Calculated properties

compound	symmetry	system	theory	theoretical band gap [eV]
MoSrS4	#141	-	HSE	1.84
SnZn2GeAs4	#5	-	sX-LDA	0.67
K3Tl2AuO2Te	P-4m2	-	HISS	1.66
C10H12N2	Cc	at 0.5 GPa	GW (G0W0 from r²SCAN)	4.95
Rb2CaMgSb2	P-4m2	+1% uniaxial strain along [001], other dimensions held	HSE	1.73
NiAs-type NbS	P63/mmc	-2.25% uniaxial strain along [11-20]	LDA	0.00
GeSn2S4Se2	#12	-	HSE06+D3	1.47
InSc2Se	#160	-	optB88-vdW	0.00